Computed values

IrCo₃Si₄ in #146, +3% shear, axes [0001] and [11̄00]
functional: GFN1-xTB (tight binding)
strain-induced change in total energy: 2.359 meV/atom
shear stress τ: 2.051 GPa